Computed values

We ran r2SCAN+rVV10 on C2H14F4O5SZr (P-1, triclinic) and found that its O 2p orbital occupancy per atom is 5.0, its centroid of the occupied O 2p PDOS (E_VBM = 0) is -3.78 eV, its S 3p orbital occupancy per atom is 2.6, its centroid of the occupied S 3p PDOS (E_VBM = 0) is -3.96 eV, its F 2p orbital occupancy per atom is 5.6 and its centroid of the occupied F 2p PDOS (E_VBM = 0) is -3.25 eV. When Ba2CeAg2S5 (C2/m, monoclinic) is calculated with r2SCAN+rVV10, the Ag 4d orbital occupancy per atom is 9.8, the centroid of the occupied Ag 4d PDOS (E_VBM = 0) is -3.56 eV, the Ba 5p orbital occupancy per atom is 6.0, the centroid of the occupied Ba 5p PDOS (E_VBM = 0) is -12.43 eV, the Ce 5d orbital occupancy per atom is 2.2 and the Ce 4f orbital occupancy per atom is 1.0. When Zr3SnO8 (I-42m, tetragonal) is calculated with r2SCAN, the O 2p orbital occupancy per atom is 4.9 and the centroid of the occupied O 2p PDOS (E_VBM = 0) is -2.10 eV. When UCoH6 (R-3m, rhombohedral) is calculated with r2SCAN, the H 1s orbital occupancy per atom is 1.1 and the occupied H 1s band centre relative to EF is -5.31 eV. When Ca2Sc2Sb2O (I4/mmm, tetragonal) is calculated with r2SCAN, the O 2p orbital occupancy per atom is 5.1 and the occupied O 2p band centre relative to EF is -6.31 eV. We ran r2SCAN on ordered MgIn0.5Al0.5 (R-3m, rhombohedral) and found that its In 5s orbital occupancy per atom is 1.4, its occupied In 5s band centre relative to EF is -5.18 eV, its In 5p orbital occupancy per atom is 2.6, its occupied In 5p band centre relative to EF is -3.19 eV, its Al 3p orbital occupancy per atom is 2.7 and its occupied Al 3p band centre relative to EF is -2.95 eV. When ScPuSe2 (R-3m, rhombohedral) is calculated with r2SCAN, the Sc 3d orbital occupancy per atom is 1.9, the occupied Sc 3d band centre relative to EF is -3.30 eV, the Pu 6d orbital occupancy per atom is 2.2, the Pu 5f orbital occupancy per atom is 5.6, the occupied Pu 5f band centre relative to EF is -1.01 eV and the Se 4p orbital occupancy per atom is 4.5. When LaScAu4Zn2 (R-3m, rhombohedral) is calculated with r2SCAN, the Au 5d orbital occupancy per atom is 9.6, the occupied Au 5d band centre relative to EF is -5.00 eV, the Zn 3d orbital occupancy per atom is 10 and the occupied Zn 3d band centre relative to EF is -7.57 eV.